First-principles data

cubic molybdenum in Im-3m, cubic, Mo-site Ni impurity at the mixed dislocation (b = 1/2⟨111⟩, character angle 71°), Burgers vector 1/2⟨111⟩, line along ⟨111⟩, glide plane (110), one defect per 8.1 Å of line; RPBE on PBEsol geometries (remark: the same calculation in r2SCAN missed its lab check in other metals); binding energy to the dislocation (positive if they attract) 1.23 eV